Computed values

K3Ac2NpSe6 (space group C2/m) by r²SCAN+rVV10 -> field gradient Vzz (Ac) 10.7 ×10²¹ V/m², field gradient's asymmetry (Ac) 0.05
Ni2Ru3Ir6 (space group P-1) by r2SCAN -> field gradient Vzz (Ni) 1.35 ×10²¹ V/m², field gradient's asymmetry (Ni) 0.61, quadrupole coupling size (Ni) 5.28 MHz, highest NQR line (Ni) 2.80 MHz